Calculated properties

At the PW91 level, Mg₃SSeTe (P3m1, No. 156) shows a calculated smallest direct gap of 1.416 eV.
According to PBE, Sr₂ZnWO₆ (P2₁/c, No. 14) (+2% biaxial strain in the (001) plane, other dimensions held) has a calculated band gap of 3.1 eV.